{"compound": "protonolysis reaction InHF2(g) + H2(g) → InH2F(g) + HF(g)", "method": "CCSD(T)//ωB97X-D3(BJ)", "ΔHr(T = 298 K) [kJ mol⁻¹]": 43.8}